First-principles data

Calculations on V_Al[0] in Al2CuMo5 (P-4m2) (32 atoms/cell) with r2SCAN meta-GGA yield a D(E) averaged from about 0.4 eV below to about 0.4 eV above E_F of 0.619 states/eV per atom. With BLYP+D3, we obtain for AlMg2NaSe4(100) (I-42m) (thickness t = 6.3 Å) an ionization potential of 4.88 eV.